YNiAu in C2/m | DFT (r2SCAN) | single-crystal elastic constant C11 139 GPa | single-crystal elastic constant C12 88.0 GPa | single-crystal elastic constant C13 89.5 GPa | single-crystal elastic constant C22 156 GPa | single-crystal elastic constant C23 108 GPa | single-crystal elastic constant C33 147 GPa
Bi2CuFeO6 in R3 | r²SCAN+U | magnetic moment 0.3 μB per atom